PBEsol ΔSCF on r2SCAN+rVV10 geometries predicts that a C atom (bonded to 2 H, O and C) of intact adsorbed BuOH on hydroxylated monoclinic ZrO2(-111) surface (4.5 bridging OH/nm²) (surface concentration Γ = 0.75 nm⁻²) (remark: its lab check passed, but had no case like this; a bond of the surface opens) has a binding energy Eb of the carbon 1s level with respect to the vacuum level of the surface without adsorbates (calibrated to one measured line) of 291.05 eV. HSE06 on r2SCAN geometries gives a Ga atom (bonded to 4 O; 3.37 Å from the defect) at an O vacancy with one H 3.9 Å away (charge -1; as H on metal; the missing O was bonded to 1 Ga and 3 Zn; the metals nearest to the vacant site are Ga at 1.6 Å, Zn at 1.6 Å, Ga at 2.0 Å, Ga at 3.2 Å and Ga at 3.3 Å) in amorphous 1:3:2 indium-gallium-zinc oxide (remark: such values missed their lab check; a learned potential made the glass; it may ionize in a larger cell; metals trap two of the electrons, and in HSE06 such forms are almost never as stable as charge +1) a ⁷¹Ga C_Q of -12.2 MHz.